Simulation summary

r²SCAN+rVV10 predicts that Rb2AgAsS4 (P-1) has an elastic modulus c24 of -1.7 GPa, an elastic modulus c25 of -2.2 GPa, an elastic modulus c26 of -6.3 GPa, an elastic modulus c34 of -0.2 GPa, an elastic modulus c35 of -4.0 GPa and an elastic modulus c36 of 2.3 GPa.